r2SCAN on r2SCAN+rVV10 geometries predicts that one HF molecule in borophosphosilicate glass with three B and two P to 14 Si (modelled as Si28B6P4O75) (at one cell's bottleneck, in a ring of 7 Si, 1 B, 3 P and 11 O atoms, centred 2.33 Å from the nearest atom of the undisturbed glass, closest contact H to O 1.65 Å) (remark: not checked against measurements; the glass is a bond-switching model; for the intact gas, which may also react with the glass) has a permeation activation energy EP (maximum along the most favorable pathway through the glass, measured from the free gas) of -0.06 eV and a diffusion barrier (highest point on the lowest-barrier path through the glass, relative to the lowest-energy site) of 0.70 eV.